* InNpBr4 in C2/c: r²SCAN+rVV10 nearest neighbours (Np–Br) 2.83 Å, nearest neighbours (In–Br) 3.19 Å
* chromium monoarsenide in P6_3/mmc: DFT-r2SCAN elastic constant (C11) 182 GPa, elastic constant (C12) 70.4 GPa, elastic constant (C13) 69.8 GPa, elastic constant (C33) 147 GPa, elastic constant (C44) 98.2 GPa
* CaSb2F12 in C2: r²SCAN+rVV10 mean Bader basin volume (Ca) 12.0 Å³, mean Bader basin volume (Sb) 8.3 Å³, mean Bader basin volume (F) 15.1 Å³
* Sc2RhGa5 in I4/mmm: DFT-r2SCAN states at the Fermi level 0.45 per eV per atom
* Sr3Ag4In2 in C2/m: DFT-r2SCAN states at the Fermi level 0.61 per eV per atom
* Pt3AgGa2 in P4/mmm: DFT-r2SCAN colour CIELAB (L*) 78, colour CIELAB (a*) 1, colour CIELAB (b*) 2, colour CIELAB (C*) 2
* Na2SnSiO4(CO3) in P2_1/m: DFT-r2SCAN calculated least direct gap 4.05 eV, calculated band gap with spin-orbit coupling 4.05 eV
* La3Pd3Ge8 in C2/m: DFT-r2SCAN absorption of a small sphere in water (400 to 700 nm) 15 μm²/μm³, absorption of a small sphere in water (700 to 1350 nm) 5.1 μm²/μm³
* NiPS in Pbcn: r²SCAN+rVV10 bulk over shear modulus 1.45, longitudinal sound speed 5.78 km/s, transverse sound speed 3.46 km/s, mean sound speed 3.83 km/s, Debye temperature 456 K, minimum lattice thermal conductivity 1.1 W/(m K)
* Ni2Al5 in C2/c: DFT-r2SCAN states at the Fermi level 0.27 per eV per atom
* Sr2TaMoO6 in Fm-3m: DFT-r2SCAN Curie Weiss temperature -821 K
* Y2MnAl3 in P6_3/mmc: DFT-r2SCAN plasma frequency 3.06 eV, rms Fermi velocity 3.40 ×10⁵ m/s, resistivity times mean free path 19.8 ×10⁻¹⁶ Ω m², lowest plasma frequency 2.77 eV, highest plasma frequency 3.57 eV, resistivity times mean free path along best axis 15.8 ×10⁻¹⁶ Ω m²
* ScPdAuGa in F-43m, Mössbauer hyperfine parameters of 197Au: DFT-r2SCAN quadrupole splitting (Au) 0.00 mm/s
* Tl2PbRuF8 in P2/m: DFT-r2SCAN net moment 0.00 μB per atom
* Gd4SnSe3 in I4/mmm: r²SCAN+rVV10 energy of formation -1.78 eV per atom
* LaRh2GeSi in I4mm: DFT-r2SCAN permittivity at 633 nm (ε1) 1.8, permittivity at 633 nm (ε2) 16